First-principles data

formula & case & method & remark & result \\
\hline
the gas-phase oxidative addition Pt(CH3)2 + SiH4 → PtH(SiH3)(CH3)2 & - & PBE0-D3(BJ)//ωB97X-D3(BJ) & the same calculation in ωB97M-V missed its lab check on transition metals' reaction enthalpies; a species has a lower, rearranged form; the bond is only partly broken in the product & ΔH$_{r}$(T = 298 K) -94.1 kJ mol⁻¹ \\
metathesis reaction TaCl$_{5}$ + AlH(CH$_{3}$)$_{2}$ → TaHCl$_{4}$ + Al(CH$_{3}$)$_{2}$Cl in the gas phase & - & CCSD(T)//ωB97X-D3(BJ) & not checked against measurements & ΔH$_{r}$(T = 298 K) -52.7 kJ mol⁻¹ \\
gas-phase reaction Zn(NEtMe)2 + H2S → Zn(NEtMe)(SH) + HNEtMe & - & r²SCAN-D4//PBE0-D3(BJ) & not checked against measurements & 298 K reaction enthalpy -76.7 kJ mol⁻¹ \\
the gas-phase reaction Sc(Me-amd)3 + H2O → Sc(OH)(Me-amd)2 + HMe-amd & Me-amd: N,N'-dimethylacetamidinato & ωB97M-V//PBE0-D3(BJ) & not checked against measurements & 298 K reaction enthalpy 14.9 kJ mol⁻¹; Gibbs free energy change of the reaction at 298 K and 1 bar -5 kJ mol⁻¹; Gibbs free energy change of the reaction at 500 K and 1 bar -21 kJ mol⁻¹; Gibbs free energy change of the reaction at 700 K and 1 bar -37 kJ mol⁻¹ \\